First-principles data

Crystal; Functional; Remark; Calculated optical gap E_opt from Tauc extrapolation [eV]
amorphous SbTeSe (atomic ratio Sb:Te:Se = 30:38:32); r²SCAN with HSE06's shift; "a learned potential made the glass; this method failed a lab check: Tauc gap, between like materials"; 0.855